DFT results

| Compound | Symmetry | Case | Method | Lattice constant a [Å] | Mean distance from the doped site to its 8 nearest neighbours [Å] | Change in volume per atom [%] |
|---|---|---|---|---|---|---|
| Zn2AgZr | Fm-3m | Al-for-Zn substitution, 1 of 16 replaced | r2SCAN | 6.438 | 2.815 | 0.480 |